First-principles data

| formula | system | method | remark | Fermi level, counted upwards from the conduction band minimum, at which the ion takes two electrons and parts into a neutral O vacancy and a distant ion (charge +1) [eV] |
|---|---|---|---|---|
| F on O's site in amorphous InGaZnO4 (cooled at 3 K/ps) | at an O site originally bonded to Zn at 2.02 Å, In at 2.07 Å, Zn at 2.10 Å, In at 2.12 Å | HISS | a learned potential made the glass; not checked against measurements; one site in one model; includes a lasting rearrangement of the glass | 0.40 |